DFT results

Compound & Case & Theory & Remark & Thermochemical threshold at 0 K [eV] \\
\hline
gas-phase dissociative ionization e⁻ + HfCp(OH)2 → Hf(OH)2 + Cp⁺ + 2 e⁻ & - & r2SCAN-D4//ωB97X-D3(BJ) & not checked against measurements & 12.77 \\
the gas-phase dissociative ionization e⁻ + OsBr2 → OsBr + Br⁺ + 2 e⁻ & - & r2SCAN-D4//ωB97X-D3(BJ) & not checked against measurements; includes a large, rough spin-orbit shift & 15.24 \\
dissociative electron attachment to gas-phase HNiPr₂ yielding H⁻ and (CH₃)₂CHNHCH(CH₂)CH₃ & parent molecule: diisopropylamine & r2SCAN-D4//ωB97X-D3(BJ) & not checked against measurements & 3.41 \\
gas-phase dissociative ionization e⁻ + SnPhCl3 → SnPhCl2⁺ + Cl + 2 e⁻ & - & B2GP-PLYP-D3(BJ)//ωB97X-D3(BJ) & not checked against measurements & 11.08 \\
e + TaFCl₄ → Cl + TaFCl₃+ + 2e (dissociative ionization, gas phase) & - & r2SCAN-D4//ωB97X-D3(BJ) & not checked against measurements & 11.10 \\
gas-phase ion-pair formation e⁻ + SiMe3(NiPr2) → SiMe3⁻ + NiPr2⁺ (rearranged) + e⁻ & - & B2GP-PLYP-D3(BJ)//ωB97X-D3(BJ) & not checked against measurements & 8.20 \\
the gas-phase ion-pair formation e⁻ + InHMeCl → InHMe⁺ + Cl⁻ + e⁻ & - & r2SCAN-D4//ωB97X-D3(BJ) & not checked against measurements & 6.98 \\
the gas-phase dissociative electron attachment e⁻ + Nb(NtBu)F2 → NbF2⁻ + NtBu & - & r2SCAN-D4//ωB97X-D3(BJ) & not checked against measurements & 4.40 \\
gas-phase dissociative electron attachment e⁻ + B(OMe) → B + OCH3⁻ & - & CCSD(T)//ωB97X-D3(BJ) & not checked against measurements & 4.67 \\
gas-phase dissociative electron attachment e⁻ + InMe(OMe)2 → InMe(OMe)⁻ + OCH3 & - & ωB97M-V//ωB97X-D3(BJ) & not checked against measurements & 1.32 \\
gas-phase dissociative ionization e⁻ + InMe(OAc) → InMe⁺ + OAc + 2 e⁻ & - & PBE0-D3(BJ)//ωB97X-D3(BJ) & not checked against measurements & 10.06 \\
gas-phase dissociative electron attachment e⁻ + nPrCOOH → nPr⁻ + HOCO & parent molecule: butyric acid & r2SCAN-D4//ωB97X-D3(BJ) & not checked against measurements & 3.92 \\
gas-phase dissociative electron attachment e⁻ + Te(OMe) → Te⁻ + OCH3 & - & B2GP-PLYP-D3(BJ)//ωB97X-D3(BJ) & not checked against measurements & 0.29 \\
e + TiCl₄(NH₃) → Cl + TiCl₃(NH₃)+ + 2e (dissociative ionization, gas phase) & - & ωB97M-V//ωB97X-D3(BJ) & not checked against measurements & 10.59 \\
the gas-phase dissociative ionization e⁻ + Co(CO)(NO)(NCMe) → Co(CO)(NO) + MeCN⁺ + 2 e⁻ & NCMe: acetonitrile & B2GP-PLYP-D3(BJ)//ωB97X-D3(BJ) & not checked against measurements & 13.27 \\
e + WO(OH) → O + W(OH)+ + 2e (dissociative ionization, gas phase) & - & PBE0-D3(BJ)//ωB97X-D3(BJ) & not checked against measurements & 14.87 \\
gas-phase dissociative ionization e⁻ + SeCl(OMe) → SeCl⁺ + OCH3 + 2 e⁻ & - & ωB97M-V//ωB97X-D3(BJ) & not checked against measurements & 11.58 \\
IrO₂⁺ + OH + 2e⁻ channel in electron ionization of gas-phase IrO₂(OH) & - & CCSD(T)//ωB97X-D3(BJ) & not checked against measurements; some of this molecule's thresholds have a large triples correction & 13.92 \\
the gas-phase dissociative ionization e⁻ + AuMe(CNMe) → AuMe + CNMe⁺ + 2 e⁻ & CNMe: methyl isocyanide & ωB97M-V//ωB97X-D3(BJ) & not checked against measurements & 13.25 \\
e + (COF)₂ → O + CFCFO+ + 2e (dissociative ionization, gas phase) & parent molecule: oxalyl fluoride & CCSD(T)//ωB97X-D3(BJ) & - & 18.07 \\
gas-phase dissociative electron attachment e⁻ + AlMe2(NCO) → AlMe(NCO)⁻ + CH3 & - & ωB97M-V//ωB97X-D3(BJ) & not checked against measurements & 2.06 \\
gas-phase dissociative ionization e⁻ + GeH2(OMe)2 → GeH(OMe)2 + H⁺ + 2 e⁻ & - & PBE0-D3(BJ)//ωB97X-D3(BJ) & not checked against measurements & 16.99 \\
e + GeOCl → Cl + GeO+ + 2e (dissociative ionization, gas phase) & - & CCSD(T)//ωB97X-D3(BJ) & not checked against measurements & 12.31 \\
gas-phase dissociative ionization e⁻ + Sc(OMe) → Sc + OCH3⁺ (rearranged) + 2 e⁻ & - & r2SCAN-D4//ωB97X-D3(BJ) & not checked against measurements & 12.04 \\